formula & symmetry & system & theory & remark & result \\
\hline
beta-Si3N4 & P63/m, No. 176 & Mg_Si, charge 0, Cs symmetry, local vibrational mode: the 6th highest of 6, mostly of atoms other than the defect's Mg, in a phonon gap & r2SCAN & its lab check passed, but had no case like this; a nearby empty level may soften the modes too much; may lie within the host's longitudinal optical band & harmonic wavenumber 768 cm^-1; vibrational frequency in the harmonic approximation with magnesium-26 rather than magnesium-24 in the defect center 766 cm^-1 \\
silicon (100)-(2×1) surface with one NH2 group and one hydrogen atom per dimer and the groups lined up on one side of the row & - & band of the antisymmetric Hf-Cl stretch of Cl bonded to Hf (mixed with the motion of the slab's own bonds; one mode per cell) at the reacting site after the step N-H* + HfCl4 → N-HfCl3* + HCl, 1.2 nm² cell & rev-vdW-DF2 & the product may have lower forms; less sure, as it couples to atoms that were held & harmonic wavenumber 322 cm^-1 \\
hydroxylated m-HfO2(-111) (2.3 terminal OH and 2.3 μ-OH per nm²) & - & band of the O-H stretch of hydrogen-bonded OH bonded to two Hf (one mode per cell) at the reacting site before the step O-H* + ZnEt2 → O-ZnEt* + C2H6, 1.3 nm² cell & PBEsol & such values missed their lab check in r2SCAN+rVV10 & harmonic wavenumber 2688 cm^-1 \\
W(110), with half a layer of O in threefold hollows (2×1) & - & band of the antisymmetric W-O stretch of O bonded to three W (the lower in wavenumber of 2 such; 8 modes per cell), 1.1 nm² cell & rev-vdW-DF2 & such values missed their lab check in r2SCAN+rVV10 & intensity-weighted band centre (harmonic) 380 cm^-1 \\